CoGaAl (No. 131) (ε_[001] = +2%, uniaxial) was studied in r2SCAN, where its near-Fermi-level density of states (DOS, window half-width ≈ 0.2 eV) equals 0.474 states/eV per atom, its E(ε) − E(0) equals 5.208 meV/atom and its σ_uniaxial (tensile > 0) equals 5.635 GPa.
Within LDA, C15 PuNi₂ (remark: doubtful: the average over energy may be far from the value at the Fermi level itself, and can even change the other way) is found to have a near-Fermi-level density of states (DOS, window half-width ≈ 0.2 eV) of 2.210 states/eV per atom.
Within r²SCAN+rVV10, Nb2SSeTe2 (P3m1) is found to have a near-Fermi-level density of states (DOS, window half-width ≈ 0.2 eV) of 1.088 states/eV per atom.
Within r2SCAN, Ba₂OsP₂ (No. 139) (P = 3 GPa) is found to have a near-Fermi-level density of states (DOS, window half-width ≈ 0.2 eV) of 0.431 states/eV per atom, a DOS spin polarization near EF of -42.68 % and a maximum local spin moment of 0.391 Bohr magnetons.
Within PBEsol, SnGe₇C₂ (No. 119) (ε_[100] = -0.75%, uniaxial) (remark: doubtful) is found to have a near-Fermi-level density of states (DOS, window half-width ≈ 0.2 eV) of 0.148 states/eV per atom.
Within r2SCAN, Sr₅LaN₄ (No. 12) (ε_biax = +1% in the (100) plane, all other strains zero) (remark: doubtful: the average over energy may be far from the value at the Fermi level itself, and can even change the other way) is found to have a near-Fermi-level density of states (DOS, window half-width ≈ 0.2 eV) of 0.282 states/eV per atom.
Rh5TlAl4 (P4/mmm) (+3.6% shear strain between [100] and [001]) was studied in HSE06, where its near-Fermi-level density of states (DOS, window half-width ≈ 0.2 eV) equals 0.208 states/eV per atom, its E(ε) − E(0) equals 3.116 meV/atom and its τ equals 1.983 GPa.
Within MS2, Fe₆PtPd (No. 225) (ε_[001] = +1%, uniaxial) is found to have a near-Fermi-level density of states (DOS, window half-width ≈ 0.2 eV) of 0.996 states/eV per atom, a DOS spin polarization near EF of -70.35 %, a maximum local spin moment of 2.879 Bohr magnetons, an E(ε) − E(0) of -0.744 meV/atom and a σ_uniaxial (tensile > 0) of -1.397 GPa.
Within vdW-DF3-opt2, ZnTeSe₂ (No. 12) is found to have a near-Fermi-level density of states (DOS, window half-width ≈ 0.2 eV) of 0.163 states/eV per atom and a mean Fermi speed of 4.109 10⁵ m/s.
Within LAK, TiPt₂Si₆ (No. 164) is found to have a near-Fermi-level density of states (DOS, window half-width ≈ 0.2 eV) of 0.374 states/eV per atom.
IrCu7 (P4/mmm) (+1.8% shear strain between [100] and [001]) was studied in PBEsol, where its near-Fermi-level density of states (DOS, window half-width ≈ 0.2 eV) equals 0.474 states/eV per atom, its E(ε) − E(0) equals 1.200 meV/atom and its τ equals 1.810 GPa.
SrNi₂Ga₅ (No. 71) was studied in r2SCAN, where its near-Fermi-level density of states (DOS, window half-width ≈ 0.2 eV) equals 0.282 states/eV per atom, its G_VRH equals 51.77 GPa, its modulus of elasticity (Hill average) equals 127.7 GPa, its Poisson's ratio (Voigt–Reuss–Hill average) equals 0.234, its speed of sound (longitudinal, polycrystalline) equals 4.713 km s⁻¹ and its polycrystalline transverse sound velocity equals 2.779 km s⁻¹.
CaPdCu (No. 74) was studied in PBEsol, where its near-Fermi-level density of states (DOS, window half-width ≈ 0.2 eV) equals 0.299 states/eV per atom, its G_VRH equals 40.45 GPa, its modulus of elasticity (Hill average) equals 106.1 GPa, its Poisson's ratio (Voigt–Reuss–Hill average) equals 0.312, its speed of sound (longitudinal, polycrystalline) equals 4.686 km s⁻¹ and its polycrystalline transverse sound velocity equals 2.450 km s⁻¹.
Within PBEsol, Au₂CuIn (No. 59) is found to have a near-Fermi-level density of states (DOS, window half-width ≈ 0.2 eV) of 0.304 states/eV per atom.
Within r2SCAN, P3Se2S2 (C2/m) is found to have a near-Fermi-level density of states (DOS, window half-width ≈ 0.2 eV) of 0.363 states/eV per atom.
Fe₂Pt (No. 12) was studied in LDA, where its near-Fermi-level density of states (DOS, window half-width ≈ 0.2 eV) equals 0.887 states/eV per atom, its DOS spin polarization near EF equals -41.57 % and its maximum local spin moment equals 2.787 Bohr magnetons.
Within SCAN, TaMoSi₂C₄ (No. 156) is found to have a near-Fermi-level density of states (DOS, window half-width ≈ 0.2 eV) of 0.398 states/eV per atom.
MnCoS₂ (No. 115) was studied in r²SCAN+rVV10, where its near-Fermi-level density of states (DOS, window half-width ≈ 0.2 eV) equals 0.586 states/eV per atom and its mean Fermi speed equals 2.391 10⁵ m/s.
Within PBEsol, BAl₃N₂P₂ (No. 156) is found to have a near-Fermi-level density of states (DOS, window half-width ≈ 0.2 eV) of 0.150 states/eV per atom.
RuCo3Ag (R3m) (at 4 GPa) was studied in LDA, where its near-Fermi-level density of states (DOS, window half-width ≈ 0.2 eV) equals 1.248 states/eV per atom, its DOS spin polarization near EF equals -33.43 % and its maximum local spin moment equals 1.646 Bohr magnetons.
Within OFR2, Sb₂AgTe₄ (No. 156) is found to have a near-Fermi-level density of states (DOS, window half-width ≈ 0.2 eV) of 0.476 states/eV per atom.
Within r2SCAN, VIrRhCo (No. 47) is found to have a near-Fermi-level density of states (DOS, window half-width ≈ 0.2 eV) of 0.531 states/eV per atom and a mean Fermi speed of 4.447 10⁵ m/s.
CoPdAu₂Sn₄ (No. 12) (ε_biax = -2.4% in the (100) plane, all other strains zero) was studied in PBEsol, where its near-Fermi-level density of states (DOS, window half-width ≈ 0.2 eV) equals 0.489 states/eV per atom, its E(ε) − E(0) equals 19.32 meV/atom and its ⟨σ∥⟩ (tension positive) equals -6.859 GPa.
silver indium telluride (No. 156) ((0001) in-plane biaxial strain of +0.8%) was studied in r2SCAN, where its near-Fermi-level density of states (DOS, window half-width ≈ 0.2 eV) equals 0.126 states/eV per atom.